DFT results

1. Cd$_{2}$SnO$_{4}$ (cadmium stannate) in #12: PBEsol formation energy -1.33 eV/atom
2. C$_{7}$BrF$_{4}$N in #33, at 4 GPa: rVV10 hole mass (harmonic mean over directions) 2.367 m_e
3. YPd4Cu2Si in R-3m, -1.5% biaxial strain in the (0001) plane: r²SCAN volume 15.1 Å³/atom
4. C$_{10}$H$_{7}$F$_{2}$N$_{3}$O in #2, at 1 GPa: HSE06+D3 calculated band gap 4.23 eV